Calculated properties

At the DFT-r2SCAN level, NaZn(CO₃)(OH) in Pc, monoclinic shows a refractive index with the optical electric field at polar angle 81° from the z-axis and azimuthal angle 0° from the x-axis of 1.546, an index of refraction for b-polarized light of 1.618 and a n (E ∥ c) of 1.651.

At the DFT-r2SCAN level, zinc beryllium sulfide (ZnBe₂S₃) in Fdd2, orthorhombic shows a refractive index for polarisation parallel to the a-axis of 2.273, an index of refraction for b-polarized light of 2.271 and a n (E ∥ c) of 2.259.